Calculated properties

As measured, unstrained GeO2 (rutile, P42/mnm) has a highest zone-centre phonon of 870 cm⁻¹ (single crystal, B2g, Raman). DFT-PBE predicts that rutile GeO2 (+3% (001) biaxial strain, out-of-plane dimension fixed) (remark: without LO-TO splitting) has a highest zone-center phonon frequency of 724 cm-1.
PW91 gives KIrIn [F-43m] (remark: doubtful: it includes the strain energy of another functional's geometry) a formation energy of 0.56 eV/atom.